First-principles data

rVV10 predicts that W on the Mo site (W(Mo)) (next to 2 Mo, 5 Se and 1 Te) in Mo2 Se3 Te1 (Pm) (1 in 8) has a near-Fermi-level density of states (DOS, window half-width ≈ 0.4 eV) of 0.330 states/eV per atom.